Formula  Space group  System  Method  Remark  Result
an extra W atom in organosilicate glass (SiCOH) with CH2 as a quarter of its bridges  -  mean over cells' lowest sites  DFT (r2SCAN)  not checked against measurements; the glass is a bond-switching model; inside a band  triple donor level (3+/2+) above Ev -0.58 eV
zinc-blende aluminum phosphide  -  point defect Na_Al  hybrid DFT (HSE06)  -  donor level (+/0) above Ev 0.30 eV
Al2AsSb  P-4m2, #115  point defect Ir_Al, ordered phase of the alloy  r2SCAN+rVV10 with HSE06 band edges  spin-orbit coupling matters here, and is left out; less sure for a partly filled d or f shell  donor level (+/0) above Ev 0.45 eV; donor level (+/0) below Ec 0.88 eV
hafnon (hafnium silicate)  -  point defect Mg_Si  r2SCAN with HSE06 band edges + a polaron self-interaction correction  the host's gap may be too narrow; the carriers probably lie mostly on the host's atoms  double acceptor level (-/2-) above Ev 1.90 eV; double acceptor level (-/2-) below Ec 5.35 eV
4H-silicon carbide  -  (Ga_Si–Mg_Si) defect complex, most favourable atomic arrangement for each defect charge  hybrid DFT (HSE06)  the spin is unsure; not checked against measurements  acceptor level (0/-) above Ev 0.67 eV; dε(0/-1)/dP, referenced to the VBM 1 meV/GPa; linear pressure coefficient of E_CBM − ε(0/-1) 2 meV/GPa
cubic aluminum arsenide  -  point defect Al_As, total magnetic moment 3 μB for q = +1 and 2 μB for q = 0  HISS  this method missed its lab check  donor level (+/0) above Ev 0.94 eV; donor level (+/0) below Ec 1.43 eV
o-hafnium oxide  Pca21, #29  point defect C_O, at the O site with 3 Hf neighbors (average distance 2.10 Å), spin moment 0 μB in the 0 charge state and 1 μB in the -1 charge state, with the -1 charge state in a metastable structure  DD-r2SCAN  -  acceptor level (0/-) above Ev 3.35 eV; acceptor level (0/-) below Ec 3.53 eV
galena (lead sulfide)  -  point defect N_i  r2SCAN+rVV10 with HSE06 band edges  a lower state may be missing; spin-orbit coupling matters here, and is left out; this method missed its lab check  acceptor level (0/-) above Ev 0.04 eV; acceptor level (0/-) below Ec 0.77 eV
ZrSiO4  I41/amd  Na on Zr's site  DD-RSH-CAM  a charge may not be stable  triple donor level (3+/2+) above Ev 1.24 eV; triple donor level (3+/2+) below Ec 6.75 eV; double donor level (2+/+) above Ev 1.26 eV; double donor level (2+/+) below Ec 6.74 eV
alpha-quartz SiO2  P3221  P on Si's site next to a vacancy of Si, net spin 1 μB at charge 0 and 0 μB at charge -1, in a metastable form at charge -1  hybrid DFT (HSE06)  -  acceptor level (0/-) above Ev 4.37 eV; acceptor level (0/-) below Ec 3.45 eV
2H-molybdenum diselenide  -  point defect K_i  r2SCAN+rVV10 with HSE06 band edges + a hydrogenic model with r2SCAN's band mass  a lower state may be missing  donor level (+/0) above Ev 1.34 eV; donor level (+/0) below Ec 0.05 eV
B1 magnesium oxide  -  point defect Mn_Mg, total magnetic moment 4 μB for q = +1 and 5 μB for q = 0  DFT (r2SCAN)  this method missed its lab check  donor level (+/0) above Ev 2.23 eV; donor level (+/0) below Ec 3.46 eV
hexagonal germanium dioxide  -  point defect Au_i  hybrid DFT (HSE06)  a lower state may be missing; spin-orbit coupling matters here, and is left out; less sure for a partly filled d or f shell; the carriers may be the host's own; a charge may not be stable; the host's gap may be too narrow; this method missed its lab check  triple donor level (3+/2+) above Ev 0.67 eV; triple donor level (3+/2+) below Ec 4.92 eV
IGZO  P2/m, #10  (Hf_In–W_In) defect complex, cation-ordered, two In sites, one 6-fold O-coordinated at a mean 2.19 Å, the other 6-fold O-coordinated at a mean 2.19 Å, total moment 1 μB (charge +3) and 2 μB (charge +2), metastable at charge +2  DFT (r2SCAN)  the pair isn't bound at some charges; this method missed its lab check  triple donor level (3+/2+) above Ev 1.66 eV; triple donor level (3+/2+) below Ec 0.14 eV
Al3N4Y  Cm, #8  point defect Pb_Al, chemically ordered alloy, 2a site, 4 N neighbors, mean bond length 1.96 Å  G₀W₀@r2SCAN + r2SCAN relaxation energies  spin-orbit coupling matters here, and is left out; a charge may not be stable; the host's gap may be too narrow; not converged with the cell's size; not checked against measurements  donor level (+/0) above Ev 2.02 eV; acceptor level (0/-) above Ev 1.99 eV; double acceptor level (-/2-) above Ev 3.77 eV
silicon carbodiimide nitride  Aea2, #41  point defect Cd_Si  hybrid DFT (HSE06)  the carriers may be the host's own; a charge may not be stable; the host's gap may be too narrow  transition level (2-/4-) above Ev 5.11 eV; transition level (2-/4-) below Ec 0.68 eV
H adatom on a freestanding BiOCl monolayer  -  -  rev-vdW-DF2  the same atoms are lower as another defect; such values missed their lab check  acceptor level (0/-) above Ev 1.47 eV; acceptor level (0/-) below Ec 1.28 eV; vacuum-aligned ε(0/-1) -6.19 eV
rhombohedral antimony telluride  R-3m, #166  point defect Ba_Sb  HSE06 + a hydrogenic model with r2SCAN's band mass  an unsure finite-size correction; spin-orbit coupling matters here, and is left out; this method missed its lab check  acceptor level (0/-) above Ev 0.00 eV; acceptor level (0/-) below Ec 0.47 eV
wurtzite GaN  P63mc  F on N's site next to Mg on Ga's site, in its lowest form at each charge  hybrid DFT (HSE06)  not checked against measurements  transition level (+/-) above Ev 3.07 eV; dε(+1/-1)/dP, referenced to the VBM 0 meV/GPa; linear pressure coefficient of E_CBM − ε(+1/-1) 38 meV/GPa
an adatom of Y on free-standing monolayer 1T-PtSe2  -  -  dielectric-dependent range-separated hybrid r2SCAN  the same atoms are lower as another defect; such values missed their lab check  donor level (+/0) above Ev 0.93 eV; donor level (+/0) below Ec 1.55 eV; vacuum-aligned ε(+1/0) -5.52 eV; acceptor level (0/-) above Ev 1.49 eV; acceptor level (0/-) below Ec 0.99 eV; vacuum-aligned ε(0/-1) -4.96 eV
LiNbO3-type lithium tantalate  -  point defect Cl_i  G₀W₀@r2SCAN + r2SCAN relaxation energies  a lower state may be missing; the guest may have taken a host atom's site; an unsure finite-size correction; the host's gap is unsure; not converged with the cell's size; not checked against measurements  transition level (5+/3+) above Ev 1.09 eV
Al8As7Sb  F-43m, #216  point defect Fe_i, ordered phase of the alloy  hybrid DFT (HSE06)  a lower state may be missing; less sure for a partly filled d or f shell; this method missed its lab check  donor level (+/0) above Ev 1.65 eV; donor level (+/0) below Ec 0.01 eV
rutile (titanium dioxide)  -  point defect Ga_Ti, total magnetic moment 1 μB for q = 0 and 0 μB for q = -1  HISS  depends on the cell's size; the host itself traps this carrier about as well; this method missed its lab check  acceptor level (0/-) above Ev 0.85 eV; acceptor level (0/-) below Ec 3.30 eV
Al3InP4  P-43m, #215  point defect Rh_Al, ordered phase of the alloy  hybrid DFT (HSE06)  less sure for a partly filled d or f shell; a charge may not be stable; the host's gap may be too narrow  double donor level (2+/+) above Ev 0.07 eV; double donor level (2+/+) below Ec 2.33 eV
diamond cubic Si  Fd-3m  Ga on Si's site next to Te on Si's site, net spin 0 μB at charge +1 and 1 μB at charge 0  HISS  depends on the cell's size; this method missed its lab check  donor level (+/0) above Ev 1.37 eV; donor level (+/0) below Ec 0.05 eV
zinc-blende GaAs  F-43m  Mo on Ga's site, in its lowest form at each charge  DD-r2SCAN  the spin is unsure  donor level (+/0) above Ev 0.88 eV; dε(+1/0)/dP, referenced to the VBM -14 meV/GPa; linear pressure coefficient of E_CBM − ε(+1/0) 128 meV/GPa
zinc-blende boron phosphide  F-43m, #216  vanadium at the B position  r2SCAN with HSE06 band edges  less sure for a partly filled d or f shell; a charge may not be stable; this method missed its lab check  donor level (+/0) above Ev 0.09 eV; donor level (+/0) below Ec 1.88 eV
stibnite antimony trisulfide  -  point defect Mo_i  DD-RSH-CAM  a lower state may be missing; less sure for a partly filled d or f shell; a charge may not be stable; this method missed its lab check  triple acceptor level (2-/3-) above Ev 1.53 eV; triple acceptor level (2-/3-) below Ec 0.28 eV
bixbyite indium oxide  -  (Mg_In–N_O) defect complex, most favourable atomic arrangement for each defect charge  DFT (r2SCAN)  the pair may not be bound; its two charges lie on unlike sites or axes; not checked against measurements  transition level (+/-) above Ev 1.51 eV; dε(+1/-1)/dP, referenced to the VBM -3 meV/GPa; linear pressure coefficient of E_CBM − ε(+1/-1) 37 meV/GPa
zincite (zinc oxide)  -  (Ag_Zn–V_O) defect complex, total magnetic moment 0 μB for q = +1 and 1 μB for q = 0  HISS  one charge is never the lowest (negative U); this method missed its lab check  donor level (+/0) above Ev 2.39 eV; donor level (+/0) below Ec 1.08 eV
monoclinic gallium oxide  -  (S_O–V_Ga) defect complex, Ga site: 4-fold O coordination, mean distance 1.84 Å, O site: 3-fold Ga coordination, mean distance 1.91 Å, net moment 0 μB (q = -1) and 1 μB (q = -2), metastable geometry for q = -1  DD-r2SCAN  the same atoms are lower as another defect; one charge is never the lowest (negative U)  double acceptor level (-/2-) above Ev 3.21 eV; double acceptor level (-/2-) below Ec 2.33 eV
H-free amorphous silicon oxycarbide (9% C) with one extra Y atom  -  ground-state site in each structural model, averaged over models  r2SCAN+rVV10 on r2SCAN geometries  not checked against measurements; the glass is a bond-switching model; a charge between them is left out, as it didn't stay on the guest  transition level (3+/+) above Ev 1.92 eV